r2SCAN predicts that ordered Ge0.5Si0.5O2 (P321) (biaxial ε∥ = -0.8%, (0001) plane) (remark: doubtful) has a hole conductivity effective mass (directional harmonic mean) of 2.156 m_e.

LDA gives ordered In0.25Ga0.75Se0.75S0.25 (P3m1) (uniaxial strain ∥ [0001]: +1%) a hole conductivity effective mass (directional harmonic mean) of 0.224 m_e, an energy difference ΔE with respect to the unstrained lattice of 0.155 meV per atom and a σ (uniaxial, tension positive) of 0.321 GPa.

PBE gives MgCdZn2O4 (Amm2) (-2.4% biaxial strain in the (001) plane) a hole conductivity effective mass (directional harmonic mean) of 0.508 m_e, an energy difference ΔE with respect to the unstrained lattice of 9.129 meV per atom and an average in-plane normal stress (+ tensile, − compressive) of -4.303 GPa.

PBEsol gives AgIn2LiSe4 (I-4) a hole conductivity effective mass (directional harmonic mean) of 0.274 m_e, a G_VRH of 13.64 GPa, a VRH Young's modulus of 36.85 GPa, an elastic tensor component C11 of 51.20 GPa and an elastic tensor component C12 of 35.13 GPa.

GLLB-SC predicts that rutile F2Mg has a hole conductivity effective mass (directional harmonic mean) of 1.209 m_e.

PBEsol predicts that AlLuO3 (R3c) (biaxial ε∥ = +1.6%, (0001) plane) has a hole conductivity effective mass (directional harmonic mean) of 0.868 m_e, an energy difference ΔE with respect to the unstrained lattice of 7.208 meV per atom and an average in-plane normal stress (+ tensile, − compressive) of 7.416 GPa.

PBEsol gives ordered Hf0.25Zr0.5Ti0.25O2 (C222) (remark: doubtful) a hole conductivity effective mass (directional harmonic mean) of 2.789 m_e.

rVV10 gives ordered W0.25Mo0.75Te2 (P-6m2) (uniaxial strain ∥ [1-100]: +1%) a hole conductivity effective mass (directional harmonic mean) of 1.529 m_e, an energy difference ΔE with respect to the unstrained lattice of 0.856 meV per atom and a σ (uniaxial, tension positive) of 1.024 GPa.

r2SCAN gives La3O6Sc (Cm) (remark: doubtful) a hole conductivity effective mass (directional harmonic mean) of 2.083 m_e.

GLLB-SC predicts that GeBi3SbTe7 (P3m1) has a hole conductivity effective mass (directional harmonic mean) of 0.101 m_e.

r2SCAN gives N3PSi (Amm2) a hole conductivity effective mass (directional harmonic mean) of 0.739 m_e.

PBEsol gives ordered Zn2Sn0.5Si0.5O4 (F-43m) (sheared by +2.4% between the [110] and [001] axes) (remark: doubtful) a hole conductivity effective mass (directional harmonic mean) of 2.311 m_e.

LDA predicts that ordered GaSe0.25S0.75 (P3m1) (biaxial ε∥ = +0.75%, (0001) plane) has a hole conductivity effective mass (directional harmonic mean) of 0.285 m_e.

GFN1-xTB (tight binding) predicts that w-BN (P63mc) (uniaxial strain ∥ [1-100]: -2.4%) has a hole conductivity effective mass (directional harmonic mean) of 0.997 m_e, an energy difference ΔE with respect to the unstrained lattice of 9.566 meV per atom and a σ (uniaxial, tension positive) of -21.86 GPa.

LDA predicts that BiInS2Te (Imm2) (P = 1 GPa) (remark: doubtful) has a hole conductivity effective mass (directional harmonic mean) of 2.100 m_e.

r²SCAN+rVV10 predicts that ordered WS0.75Se1.25 (Pm) has a hole conductivity effective mass (directional harmonic mean) of 0.701 m_e.